DFT results

Calculations on orthorhombic TiTaCo4Pt2 [Pmm2] with PBEsol+DMFT yield a largest lasting magnetic moment of any d shell in the paramagnetic regime of 0.502 μB and a maximum short-time (τ = 0) d-shell moment of 1.597 μB.
Calculations on trigonal SrCaLaFe3O9 [P3m1] with PBEsol+DMFT yield a largest lasting magnetic moment of any d shell in the paramagnetic regime of 3.966 μB and a maximum short-time (τ = 0) d-shell moment of 4.095 μB.
With PBEsol+DMFT, we obtain for the Hf_Sr defect in tetragonal SrRuO3 [I4/mcm] (1/8 substitution) a largest lasting magnetic moment of any d shell in the paramagnetic regime of 1.051 μB and a maximum short-time (τ = 0) d-shell moment of 1.744 μB.
Calculations on C substituting for N in Mn8N [Fm-3m] (1 in 4) with PBEsol+DMFT yield a largest lasting magnetic moment of any d shell in the paramagnetic regime of 3.661 μB and a maximum short-time (τ = 0) d-shell moment of 3.793 μB.